Computed values

rhombohedral Al₂GaO₆Sc (No. 146), +4.5% biaxial strain in the (0001) plane
functional: PBE
remark: without LO-TO splitting
highest Γ-point phonon frequency: 618 cm-1

4H-Ge, +3.38% shear strain between [1-100] and [0001]
functional: PBEsol
remark: without LO-TO splitting
highest Γ-point phonon frequency: 290 cm-1
experiment: unstrained Ge (diamond type, Fd-3m): highest zone-centre phonon 301 cm⁻¹ (Raman scattering)